Simulation summary

1. C, sheet: DFT-PBEsol cell parameter a 2.458 Å, average nearest-neighbor distance ⟨dNN⟩ 1.419 Å, thickness t measured between outermost atomic centres 0.000 Å, shortest bond length from C to its first coordination sphere 1.419 Å, longest C–X distance (X = first-shell neighbor) 1.419 Å